[DD-r²SCANH with spin-orbit coupling] orthorhombic Cs₂PbO₃ (space group No. 63): excess of the smallest direct bandgap over the fundamental bandgap at the DD-r2SCANH level = 0.01 eV
[DD-r²SCANH with spin-orbit coupling] rhombohedral CsRb₂BiF₆ (space group No. 146): excess of the smallest direct bandgap over the fundamental bandgap at the DD-r2SCANH level = 0.05 eV
[DD-r²SCANH with spin-orbit coupling] trigonal AgZrIO₆ (space group No. 149): excess of the smallest direct bandgap over the fundamental bandgap at the DD-r2SCANH level = 0.19 eV
[DD-r²SCANH with spin-orbit coupling] Rb2BaOsO6 (space group Fm-3m): excess of the smallest direct bandgap over the fundamental bandgap at the DD-r2SCANH level = 0.02 eV
[DD-r²SCANH with spin-orbit coupling] tetragonal lanthanum copper oxysulfide (space group No. 129): excess of the smallest direct bandgap over the fundamental bandgap at the DD-r2SCANH level = 0.00 eV
[DD-r²SCANH] monoclinic CaBe(CO₃)₂ (space group No. 5): excess of the smallest direct bandgap over the fundamental bandgap at the DD-r2SCANH level = 0.09 eV
[DD-r²SCANH with spin-orbit coupling] monoclinic Li₂Al₂SeS₃ (space group No. 7): excess of the smallest direct bandgap over the fundamental bandgap at the DD-r2SCANH level = 0.04 eV
[DD-r²SCANH with spin-orbit coupling] triclinic PbSn₂F₆ (space group No. 2): excess of the smallest direct bandgap over the fundamental bandgap at the DD-r2SCANH level = 0.32 eV
[DD-r²SCANH with spin-orbit coupling] Ba2YPaO6 (space group Fm-3m): excess of the smallest direct bandgap over the fundamental bandgap at the DD-r2SCANH level = 0.05 eV
[DD-r²SCANH] α-lithium nitride: excess of the smallest direct bandgap over the fundamental bandgap at the DD-r2SCANH level = 0.22 eV
[DD-r²SCANH with spin-orbit coupling] monoclinic double perovskite Sr₂InNbO₆: excess of the smallest direct bandgap over the fundamental bandgap at the DD-r2SCANH level = 0.11 eV
[DD-r²SCANH with spin-orbit coupling] orthorhombic CsWOF₅ (space group No. 44): excess of the smallest direct bandgap over the fundamental bandgap at the DD-r2SCANH level = 0.00 eV